* LaYAgCu intermetallic [#99]: DFT-PBEsol mean atomic volume 23 Å³ per atom
* Ta3NbCo8 [P-4m2], Mo substituting for Ta (next to 12 Co and 4 Ta), 1 in 6: DFT (LDA) (remark: doubtful: it includes the strain energy of another functional's geometry) substitutional energy 0.8 eV
* GaAlN2 [R3m], C substituting for N (next to 1 Al and 3 Ga), 1 in 16: DFT (LDA) substitutional energy 4.5 eV
* SiTe<sub>3</sub>Y [#162], 2D slab, 3L: HSE06+D3 cleavage energy E<sub>cl</sub> 0.2 J m-2